| Compound | Symmetry | System | Functional | Remark | Result |
|---|---|---|---|---|---|
| CuAlGeTe4 | I-4 | at 300 K | r2SCAN+rVV10 | - | κph 5.4 W/mK; isotopically pure κph 5.5 W/mK; polycrystalline lattice thermal conductivity (100 nm grain size) 3.0 W/mK; lattice contribution to the thermal diffusivity 4.0 mm²/s; constant-volume volumetric heat capacity ρc_v 1.35 MJ/(m³ K); anharmonic linewidth/frequency (heat-capacity-weighted, %) 1.4 |
| orthorhombic ScVCo₂Sb₂ | Pmn2₁ | absolute temperature 300 K | r2SCAN | - | lattice thermal conductivity κL in the a direction 12 W/mK; b-direction phonon thermal conductivity kph 9.2 W/mK; κL along c 12 W/mK |
| orthorhombic FeAsP | Pmn2₁ | absolute temperature 300 K | r2SCAN | - | κph 42 W/mK; isotopically pure κph 42 W/mK; polycrystalline lattice thermal conductivity (100 nm grain size) 24 W/mK; lattice contribution to the thermal diffusivity 16 mm²/s; constant-volume volumetric heat capacity ρc_v 2.57 MJ/(m³ K); anharmonic linewidth/frequency (heat-capacity-weighted, %) 0.26 |
| WAl4 | Cm | at 600 K | r2SCAN | metallic, and in good metals electrons carry most of the heat; the lattice part leaves out scattering by electrons, so may be too high | lattice thermal conductivity κL in the a direction 3.1 W/mK; b-direction phonon thermal conductivity kph 1.6 W/mK; κL along c 2.5 W/mK |
| triclinic MgAl₂VO₆ | P1 | absolute temperature 600 K | r2SCAN+U | - | lattice thermal conductivity κL in the a direction 6.6 W/mK; b-direction phonon thermal conductivity kph 5.9 W/mK; κL along c 6.1 W/mK |
| tetragonal La₂MnZnAs₂O₂ | P4̄m2 | absolute temperature 600 K | r2SCAN | - | κph 3.7 W/mK; isotopically pure κph 3.7 W/mK; polycrystalline lattice thermal conductivity (100 nm grain size) 2.8 W/mK; lattice contribution to the thermal diffusivity 1.8 mm²/s; constant-volume volumetric heat capacity ρc_v 2.11 MJ/(m³ K); anharmonic linewidth/frequency (heat-capacity-weighted, %) 3.3 |
| hexagonal CaGa₂As₂ | P6₃/mmc | absolute temperature 600 K | r2SCAN | - | κph 3.5 W/mK; isotopically pure κph 3.5 W/mK; polycrystalline lattice thermal conductivity (100 nm grain size) 2.7 W/mK; lattice contribution to the thermal diffusivity 2.0 mm²/s; constant-volume volumetric heat capacity ρc_v 1.78 MJ/(m³ K); anharmonic linewidth/frequency (heat-capacity-weighted, %) 2.2 |
| rhombohedral HgCdS₂ | R3m | absolute temperature 300 K | r2SCAN+rVV10 | - | κph 1.2 W/mK; isotopically pure κph 1.3 W/mK; polycrystalline lattice thermal conductivity (100 nm grain size) 1.1 W/mK; lattice contribution to the thermal diffusivity 0.82 mm²/s; constant-volume volumetric heat capacity ρc_v 1.53 MJ/(m³ K); anharmonic linewidth/frequency (heat-capacity-weighted, %) 5.7 |